Crystal	Space group	Case	Functional	Result
NiSi	#62	C_Ni–O_Ni defect pair, with both C and O off-center,, MnP type structure, 96-site supercell, 2.59 Å apart, on lattice sites 3.85 Å apart, sharing 2 host neighbours, C beside 4 Si and 1 Ni, O beside 3 Si	DFT-r2SCAN	change in the relaxation volume on pairing 1.8 Å³; largest displacement of a host atom 0.58 Å; Bader charge of C -2.57 e; shortest C-Si distance 1.88 Å; displacement of C off the lattice site 0.93 Å; Bader charge of O -1.74 e
AlNi	#221	defect complex of Mn_Al with off-centre O_Ni, CsCl type structure, 108-site supercell, 2.11 Å apart, on lattice sites 2.48 Å apart, sharing 3 host neighbours, O beside 3 Al and 1 Ni	DFT-r2SCAN	change in the relaxation volume on pairing 0.4 Å³; largest displacement of a host atom 0.29 Å; Bader charge of Mn 0.71 e; shortest Mn-Ni distance 2.50 Å; displacement of Mn off the lattice site 0.04 Å; Bader charge of O -1.62 e
Mo	#229	Ta_Mo-O_i pair, 108-site supercell, 1.94 Å apart, sharing 3 host neighbours, O beside 4 Mo	DFT-r2SCAN	change in the relaxation volume on pairing 0.3 Å³; largest displacement of a host atom 0.37 Å; Bader charge of Ta 0.75 e; shortest Ta-Mo distance 2.63 Å; displacement of Ta off the lattice site 0.35 Å; Bader charge of O -1.30 e
Ru	P63/mmc	F-S pair (F off-centre on a vacant Ru site and S on Ru's site), 96-site supercell, 2.58 Å apart, on lattice sites 2.65 Å apart, sharing no host neighbours, F beside 2 Ru	DFT-r2SCAN	change in the relaxation volume on pairing -0.1 Å³; largest displacement of a host atom 0.07 Å; Bader charge of F -0.68 e; shortest F-Ru distance 2.09 Å; displacement of F off the lattice site 0.83 Å; Bader charge of S -0.51 e